Simulation summary

Compound & Case & Functional & Remark & Ga 1s binding energy shift in the initial-state approximation, relative to the Ga mean in the pristine film [eV] & Ga 1s binding energy shift without final-state effects, relative to the same atom in the absence of the defect [eV] \\
\hline
amorphous InGaZnO₄ generated with a cooling rate of 270 K/ps & Ga atom (bonded to 4 O; 3.80 Å from the defect) at interstitial H (charge -1; as a hydroxyl; nearest metals Zn at 2.6 Å, In at 2.6 Å, In at 2.7 Å, Ga at 3.0 Å and In at 3.4 Å) & r²SCAN & not checked against measurements; a learned potential made the glass; metals trap two of the electrons, and in HSE06 such forms are almost never as stable as charge +1; without the cell's charged background, about 0.2 eV higher per unit of positive charge; with the core hole its sign may differ & -0.01 & 0.04 \\